## AuSnP (Cc)
DFT-r2SCAN results
density: 8.25 g/cm³
energy above competing phases: -56 meV/atom
cohesive energy: 3.51 eV/atom